Calculated properties

We ran HSE06+MBD (on r2SCAN+D3's structures) on thionyl difluoride (space group P2₁) (scheme: MBD, parts: molecules) and found that its crystal lattice energy calculated with HSE06 and the MBD van der Waals correction is 24.8 kJ/mol.